Task: estimate the r2SCAN meta-GGA result for a Ga atom (bonded to 6 O; 3.29 Å from the defect) at an O vacancy (charge +2; the missing O was bonded to 2 In and 2 Zn; nearest metals In at 1.8 Å, Zn at 2.0 Å, Zn at 2.3 Å, In at 3.0 Å and Ga at 3.3 Å) in In-Ga-Zn oxide (amorphous, 2:3:1 metal atomic ratio) (remark: not checked against measurements; a learned potential made the glass; without the cell's charged background, about 0.2 eV higher per unit of positive charge; with the core hole its sign may differ).
Answer: initial-state Ga 1s core-level binding energy shift relative to the Ga average in the defect-free film 0.05 eV and defect-induced initial-state shift in the Ga 1s binding energy of the same atom 0.20 eV

Q: What does r2SCAN meta-GGA give for a Ga atom (bonded to 4 O; 3.88 Å from the defect) at an O vacancy holding one H (charge +1; as H on metal; the missing O was bonded to 2 Ga and 1 Zn; nearest metals Ga at 1.8 Å, Ga at 2.2 Å, Zn at 2.4 Å, Ga at 2.9 Å and Ga at 3.1 Å) in amorphous Ga-Zn oxide (Ga:Zn = 5:1) (remark: not checked against measurements; a learned potential made the glass; without the cell's charged background, about 0.2 eV higher per unit of positive charge; with the core hole its sign may differ)?
A: The initial-state Ga 1s core-level binding energy shift relative to the Ga average in the defect-free film is -0.17 eV and the defect-induced initial-state shift in the Ga 1s binding energy of the same atom is 0.09 eV.

Task: estimate the r2SCAN meta-GGA result for a Ga atom (bonded to 5 O; 3.06 Å from the defect) at interstitial H (charge +1; as a hydroxyl; nearest metals Ga at 2.3 Å, Ga at 2.3 Å, Ga at 2.5 Å, Ga at 2.5 Å and Ga at 3.1 Å) in amorphous Ga2O3 (remark: not checked against measurements; a learned potential made the glass; without the cell's charged background, about 0.2 eV higher per unit of positive charge; with the core hole its sign may differ).
Answer: initial-state Ga 1s core-level binding energy shift relative to the Ga average in the defect-free film -0.20 eV and defect-induced initial-state shift in the Ga 1s binding energy of the same atom 0.03 eV

Q: What does r2SCAN meta-GGA give for a Ga atom (bonded to 5 O; 3.89 Å from the defect) at an O vacancy with one H 2.0 Å away (charge -1; as H on metal; the missing O was bonded to 2 Ga and 2 Zn; the metals nearest to the vacant site are Ga at 1.5 Å, Zn at 1.6 Å, Ga at 2.0 Å, Zn at 2.7 Å and Zn at 2.8 Å) in amorphous Ga-Zn-O with Ga:Zn = 2:1 (remark: not checked against measurements; a learned potential made the glass; metals trap two of the electrons; without the cell's charged background, about 0.2 eV higher per unit of positive charge; with the core hole its sign may differ)?
A: The initial-state Ga 1s core-level binding energy shift relative to the Ga average in the defect-free film is 0.01 eV and the defect-induced initial-state shift in the Ga 1s binding energy of the same atom is 0.24 eV.

Task: estimate the r2SCAN meta-GGA result for a Ga atom (bonded to 4 O; 3.22 Å from the defect) at an O vacancy holding one H (charge -1; as H on metal; the missing O was bonded to 1 Ga and 3 Zn; nearest metals Zn at 1.7 Å, Zn at 1.9 Å, Ga at 2.2 Å, Zn at 2.6 Å and Ga at 3.2 Å) in amorphous Ga-Zn-O with Ga:Zn = 1:1 (remark: not checked against measurements; a learned potential made the glass; metals trap two of the electrons; without the cell's charged background, about 0.2 eV higher per unit of positive charge; with the core hole its sign may differ).
Answer: initial-state Ga 1s core-level binding energy shift relative to the Ga average in the defect-free film -0.33 eV and defect-induced initial-state shift in the Ga 1s binding energy of the same atom -0.13 eV

Q: What does r2SCAN meta-GGA give for a Ga atom (bonded to 4 O; 3.69 Å from the defect) at an O vacancy holding one H (charge +1; as H on metal; the missing O was bonded to 1 In and 2 Ga; nearest metals Ga at 1.9 Å, In at 2.2 Å, Ga at 2.3 Å, Ga at 3.1 Å and Ga at 3.7 Å) in amorphous In-Ga oxide (In:Ga = 1:2) (remark: not checked against measurements; a learned potential made the glass; without the cell's charged background, about 0.2 eV higher per unit of positive charge; with the core hole its sign may differ)?
A: The initial-state Ga 1s core-level binding energy shift relative to the Ga average in the defect-free film is 0.09 eV and the defect-induced initial-state shift in the Ga 1s binding energy of the same atom is 0.17 eV.

Q: What does r2SCAN meta-GGA give for a Ga atom (bonded to 5 O; 3.86 Å from the defect) at an O vacancy holding one H (charge +1; as H on metal; the missing O was bonded to 3 Ga and 1 Zn; nearest metals Ga at 1.8 Å, Ga at 2.0 Å, Ga at 2.4 Å, Zn at 2.6 Å and Ga at 3.6 Å) in In-Ga-Zn oxide (amorphous, 1:4:1 metal atomic ratio) (remark: not checked against measurements; a learned potential made the glass; without the cell's charged background, about 0.2 eV higher per unit of positive charge; with the core hole its sign may differ)?
A: The initial-state Ga 1s core-level binding energy shift relative to the Ga average in the defect-free film is 0.00 eV and the defect-induced initial-state shift in the Ga 1s binding energy of the same atom is -0.02 eV.

Q: What does r2SCAN meta-GGA give for a Ga atom (bonded to 4 O; 3.36 Å from the defect) at an O vacancy with one H 4.4 Å away (charge +1; as H on metal; the missing O was bonded to 1 In and 2 Ga; the metals nearest to the vacant site are Ga at 2.1 Å, Ga at 2.5 Å, In at 2.7 Å, In at 3.1 Å and Ga at 3.2 Å) in amorphous In-Ga-O with In:Ga = 2:1 (remark: not checked against measurements; a learned potential made the glass; without the cell's charged background, about 0.2 eV higher per unit of positive charge; with the core hole its sign may differ)?
A: The initial-state Ga 1s core-level binding energy shift relative to the Ga average in the defect-free film is 0.04 eV and the defect-induced initial-state shift in the Ga 1s binding energy of the same atom is 0.14 eV.

Task: estimate the r2SCAN meta-GGA result for a Ga atom (bonded to 5 O; to 4 O without the defect; 2.32 Å from the defect) at interstitial H (charge -1; as a hydroxyl; nearest metals Ga at 2.3 Å, Ga at 2.5 Å, Ga at 2.6 Å, Ga at 2.7 Å and Ga at 2.9 Å) in amorphous In-Ga-O with In:Ga = 1:5 (remark: not checked against measurements; a learned potential made the glass; metals trap two of the electrons, and in HSE06 such forms are almost never as stable as charge +1; includes a lasting rearrangement of the glass; without the cell's charged background, about 0.2 eV higher per unit of positive charge; with the core hole its sign may differ).
Answer: initial-state Ga 1s core-level binding energy shift relative to the Ga average in the defect-free film -0.23 eV and defect-induced initial-state shift in the Ga 1s binding energy of the same atom -0.39 eV

Task: estimate the r2SCAN meta-GGA result for a Ga atom (bonded to 4 O; 3.97 Å from the defect) at an O vacancy holding one H (charge -1; as H on metal; the missing O was bonded to 4 Zn; nearest metals Zn at 1.8 Å, Zn at 1.8 Å, Zn at 2.0 Å, Zn at 2.2 Å and Ga at 3.1 Å) in amorphous Ga-Zn oxide (Ga:Zn = 1:2) (remark: not checked against measurements; a learned potential made the glass; it may ionize in a larger cell; metals trap two of the electrons, and in HSE06 such forms are almost never as stable as charge +1; without the cell's charged background, about 0.2 eV higher per unit of positive charge; with the core hole its sign may differ).
Answer: initial-state Ga 1s core-level binding energy shift relative to the Ga average in the defect-free film -0.52 eV and defect-induced initial-state shift in the Ga 1s binding energy of the same atom -0.10 eV

Task: estimate the r2SCAN meta-GGA result for a Ga atom (neighbours O at 1.90, 1.92, 2.06 and 2.12 Å; H at 1.60 Å; nearest metal Zn at 2.86 Å; 1.6 Å from the defect) at interstitial H (charge -1; as H on metal; nearest metals Ga at 1.6 Å, In at 2.1 Å, Zn at 2.9 Å, Zn at 3.4 Å and Zn at 3.4 Å) in amorphous In-Ga-Zn oxide (In:Ga:Zn = 1:2:1) (remark: not checked against measurements; a learned potential made the glass; usually not the lowest form at this charge; includes a lasting rearrangement of the glass; without the cell's charged background, about 0.2 eV higher per unit of positive charge; with the core hole its sign may differ).
Answer: initial-state Ga 1s core-level binding energy shift relative to the Ga average in the defect-free film 0.35 eV and defect-induced initial-state shift in the Ga 1s binding energy of the same atom 0.21 eV

Q: What does r2SCAN meta-GGA give for a Ga atom (bonded to 4 O; 3.21 Å from the defect) at an O vacancy holding two H (charge +2; as one H on metal and a hydroxyl; the missing O was bonded to 1 Ga and 2 Zn; nearest metals Ga at 1.9 Å, Zn at 2.0 Å, Zn at 2.5 Å, Ga at 3.3 Å and Zn at 3.4 Å) in In-Ga-Zn oxide (amorphous, 1:1:2 metal atomic ratio) (remark: not checked against measurements; a learned potential made the glass; without the cell's charged background, about 0.2 eV higher per unit of positive charge; with the core hole its sign may differ)?
A: The initial-state Ga 1s core-level binding energy shift relative to the Ga average in the defect-free film is 0.13 eV and the defect-induced initial-state shift in the Ga 1s binding energy of the same atom is 0.14 eV.

Q: What does r2SCAN meta-GGA give for a Ga atom (bonded to 5 O; 3.60 Å from the defect) at an O vacancy holding two H (charge 0; as two H on metals; the missing O was bonded to 2 In and 1 Ga; nearest metals Ga at 2.0 Å, In at 2.0 Å, In at 2.2 Å, Ga at 3.2 Å and Ga at 3.4 Å) in In-Ga-Zn oxide (amorphous, 3:2:1 metal atomic ratio) (remark: not checked against measurements; a learned potential made the glass; with the core hole its sign may differ)?
A: The initial-state Ga 1s core-level binding energy shift relative to the Ga average in the defect-free film is 0.06 eV and the defect-induced initial-state shift in the Ga 1s binding energy of the same atom is -0.06 eV.

Q: What does r2SCAN meta-GGA give for a Ga atom (bonded to 6 O; to 5 O without the defect; 2.68 Å from the defect) at interstitial H (charge -1; as a hydroxyl; nearest metals Zn at 2.5 Å, Ga at 2.5 Å, Zn at 2.5 Å, Ga at 2.7 Å and Zn at 3.0 Å) in In-Ga-Zn oxide (amorphous, 1:3:6 metal atomic ratio) (remark: not checked against measurements; a learned potential made the glass; metals trap two of the electrons, and in HSE06 such forms are almost never as stable as charge +1; includes a lasting rearrangement of the glass; without the cell's charged background, about 0.2 eV higher per unit of positive charge; with the core hole its sign may differ)?
A: The initial-state Ga 1s core-level binding energy shift relative to the Ga average in the defect-free film is -0.30 eV and the defect-induced initial-state shift in the Ga 1s binding energy of the same atom is -0.22 eV.

Task: estimate the r2SCAN meta-GGA result for a Ga atom (bonded to 4 O; 3.70 Å from the defect) at an O vacancy with one H 2.7 Å away (charge -1; as H on metal; the missing O was bonded to 2 In and 1 Zn; the metals nearest to the vacant site are Zn at 1.7 Å, In at 1.7 Å, In at 2.3 Å, Zn at 3.2 Å and In at 3.3 Å) in a-InGaZnO4 at a low density of 5.53 g/cm³ (remark: not checked against measurements; a learned potential made the glass; metals trap two of the electrons, and in HSE06 such forms are almost never as stable as charge +1; without the cell's charged background, about 0.2 eV higher per unit of positive charge; with the core hole its sign may differ).
Answer: initial-state Ga 1s core-level binding energy shift relative to the Ga average in the defect-free film 0.33 eV and defect-induced initial-state shift in the Ga 1s binding energy of the same atom -0.18 eV

Task: estimate the r2SCAN meta-GGA result for a Ga atom (bonded to 5 O; to 4 O without the defect; 3.36 Å from the defect) at an O vacancy holding two H (charge 0; as two H on metals; the missing O was bonded to 2 In and 1 Zn; nearest metals Zn at 2.0 Å, In at 2.1 Å, Zn at 2.9 Å, In at 3.1 Å and Zn at 3.4 Å) in In-Ga-Zn oxide (amorphous, 2:1:2 metal atomic ratio) (remark: not checked against measurements; a learned potential made the glass; includes a lasting rearrangement of the glass; with the core hole its sign may differ).
Answer: initial-state Ga 1s core-level binding energy shift relative to the Ga average in the defect-free film -0.33 eV and defect-induced initial-state shift in the Ga 1s binding energy of the same atom -0.41 eV

Q: What does r2SCAN meta-GGA give for a Ga atom (bonded to 5 O; 3.86 Å from the defect) at an O vacancy holding one H (charge +1; as H on metal; the missing O was bonded to 1 In and 2 Ga; nearest metals Ga at 1.9 Å, Ga at 1.9 Å, In at 2.4 Å, In at 3.4 Å and Ga at 3.5 Å) in amorphous In-Ga oxide (In:Ga = 1:1) (remark: not checked against measurements; a learned potential made the glass; without the cell's charged background, about 0.2 eV higher per unit of positive charge; with the core hole its sign may differ)?
A: The initial-state Ga 1s core-level binding energy shift relative to the Ga average in the defect-free film is 0.51 eV and the defect-induced initial-state shift in the Ga 1s binding energy of the same atom is 0.07 eV.

Task: estimate the r2SCAN meta-GGA result for a Ga atom (with a share of the trapped electrons; neighbours O at 1.89, 1.92 and 1.94 Å; nearest metal Zn at 2.46 Å; 1.58 Å from the defect) at an O vacancy holding one H (charge -1; as H on metal; the missing O was bonded to 1 Ga and 3 Zn; nearest metals Ga at 1.6 Å, Zn at 1.7 Å, Zn at 2.1 Å, Zn at 2.2 Å and Zn at 3.0 Å) in amorphous Ga-Zn oxide (Ga:Zn = 1:5) (remark: not checked against measurements; a learned potential made the glass; it may ionize in a larger cell; metals trap two of the electrons, and in HSE06 such forms are almost never as stable as charge +1; without the cell's charged background, about 0.2 eV higher per unit of positive charge; with the core hole its sign may differ).
Answer: initial-state Ga 1s core-level binding energy shift relative to the Ga average in the defect-free film -0.29 eV and defect-induced initial-state shift in the Ga 1s binding energy of the same atom -0.37 eV